Calculated properties

amorphous SiO<sub>2</sub> surface bearing 4.1 OH groups per nm², HfCl4 adsorbed on a full inhibitor layer of (dimethylamino)trimethylsilane (bound by SiMe3(NMe2) + H* → SiC3H9* + C2H7N; 2.8 per nm²), less one molecule per cell,, 1.45 nm² cell, gas at 10 Pa | transition-state theory on HSE06-D3(BJ)//r2SCAN+rVV10 (remark: not checked against measurements; one patch of a glass that a learned potential made; the slab has a lower form; with estimated vibrations) | log10 of the equilibrium fractional coverage by the intact molecule, ignoring reactions (250 °C): -3.9
a-Si<sub>3</sub>N<sub>4</sub> surface bearing 4.3 NH<sub>2</sub> groups and 4.3 NH groups per nm², MoO2Cl2 adsorbed on a full inhibitor layer of pivalic acid (bound by tBuCOOH + NH2* → C5H9O2* + NH3; 3.4 per nm²), 1.16 nm² cell, gas at 10 Pa | transition-state theory on rev-vdW-DF2//r2SCAN+rVV10 (remark: not checked against measurements; one patch of a glass that a learned potential made; the slab has a lower form; with estimated vibrations) | log10 of the equilibrium fractional coverage by the intact molecule, ignoring reactions (400 °C): -11.3
clean TiN(100), tetrakis(dimethylamido)hafnium adsorbed on a full inhibitor layer of trimethoxy(propyl)silane (bound by Si(nPr)(OMe)3 → SiC5H13O2* + CH3O*; 1.7 per nm²), 1.78 nm² cell, gas at 10 Pa | transition-state theory on rev-vdW-DF2//r2SCAN+rVV10 (remark: not checked against measurements; its electronic state is in doubt; with estimated vibrations) | log10 of the equilibrium fractional coverage by the intact molecule, ignoring reactions (250 °C): -10.8
clean W(110), Mo(C6H6)2 adsorbed on a full inhibitor layer of (dimethylamino)trimethylsilane (bound by SiMe3(NMe2) → SiC5H14N* + ½ H2; 2.0 per nm²), less one molecule per cell,, 1.48 nm² cell, gas at 10 Pa | transition-state theory on r2SCAN+rVV10 (remark: not checked against measurements; a structure isn't fully relaxed; with estimated vibrations) | log10 of the equilibrium fractional coverage by the intact molecule, ignoring reactions (250 °C): 0.0